When inward migration of sulfur at the Si/Ti-terminated (0001) surface of Ti₅Si₃ (2.1 S atoms/nm², from the lowest-energy site within 2.15 Å below the surface to the lowest-energy site at a depth of 2.15–4.3 Å) is calculated with RPBE on rescaled rev-vdW-DF2 geometries (remark: not checked against measurements), the overall energy barrier without zero-point correction is 3.47 eV.

We ran r2SCAN+rVV10 on the reaction O-H* + (O)2Hf(NEtMe)2* → (O)3Hf(NEtMe)* + HNEtMe (later ligand exchange; following O-H* + Hf(NEtMe)4 → O-Hf(NEtMe)3* + HNEtMe and then O-H* + O-Hf(NEtMe)3* → (O)2Hf(NEtMe)2* + HNEtMe; the grafted Hf is bonded to three O of the surface) on hydroxylated monoclinic HfO₂(1̄11) with 2.3 terminal and 2.3 bridging OH/nm² (A = 1.31 nm² per surface cell) (remark: this method missed its lab check on barriers; a lower path may exist; the path ends above the lowest product, and the step's own rise may be far lower) and found that its energetic span of the reaction path, desorption included (largest rise from any state to a later one) is 2.48 eV.

We ran RPBE//r2SCAN+rVV10 on the etch step (*O)SiF3 + F(g) → *O• + SiF4(g) (F• breaking the last Si-O back bond, from the Si side; once the site has reacted with 2 HF) on a-SiO₂ with 4.1 F/nm² (Si site with initial d(Si–F) = 1.56, 1.57, 1.57 Å and d(Si–O) = 1.60 Å, 1.45 nm² supercell) (remark: r2SCAN+rVV10 missed its lab check on barriers; no saddle was found; one patch of a glass that a learned potential made; one site of one small amorphous model; semilocal DFT tends to lower or remove radicals' barriers; the surface is metastable, as it has a lower form) and found that its effective barrier including desorption, defined as the largest rise from any state to a later state is 0.00 eV.

We ran ωB97M-V//r2SCAN+rVV10 on the reaction OH* + EtSH → SEt* + H2O (surface group's replacement) on hydroxylated α-Al₂O₃(0001) surface (15.3 bridging OH nm⁻²) (A = 1.37 nm² per surface cell) (remark: not checked against measurements; a lower path may exist; the path ends above the lowest product, and the step's own rise may be far lower; the product isn't quite the equation's) and found that its energetic span of the reaction path, desorption included (largest rise from any state to a later one) is 3.02 eV.

We ran rev-vdW-DF2//r2SCAN+rVV10 on the etch step *TaF + *F → TaF2(g) (the Ta is an adatom, and takes F from the terrace) on Ta(110) with 0.8 F/nm² on the terrace (surface area of 1.23 nm² per cell) (remark: not checked against measurements; a higher saddle may lie on the way; the open-shell product is less sure) and found that its effective barrier including desorption, defined as the largest rise from any state to a later state is 5.16 eV.

We ran ωB97M-V//r2SCAN+rVV10 on the ligand transfer F* + SiBr4 → Br* + SiFBr3, which hands Br to a top Hf atom (originally bonded to 6 F) on HfF₄ surface with (100) orientation (surface area of 1.52 nm² per cell) (remark: r2SCAN+rVV10 missed its lab check on barriers; a more strongly bound state lies off this path; the product has a lower form) and found that its effective barrier including desorption, defined as the largest rise from any state to a later state is 0.87 eV.